With r2SCAN+rVV10, we obtain for the ligand transfer F* + HI → I* + HF, which hands I to a top Al atom (originally bonded to 4 F and 2 O) on amorphous AlOF (1.39 nm² cell) (remark: one site of one small amorphous model; the starting site has a lower form) a transition-state Bader charge of the reacting F atom of -0.81 e, a transition-state Bader charge of the reacting H atom of 0.62 e and a transition-state Bader charge of the reacting I atom of -0.60 e. With r2SCAN+rVV10, we obtain for the ligand transfer F* + SiHCl(CH3)2 → H* + SiFCl(CH3)2, which hands H to a top Si atom (originally bonded to 3 O and 1 F) on (101) surface of α-cristobalite SiO2 with 4.9 F/nm² (surface unit cell of 1.63 nm²) a transition-state Bader charge of the reacting F atom of -0.90 e and a transition-state Bader charge of the reacting H atom of -0.74 e.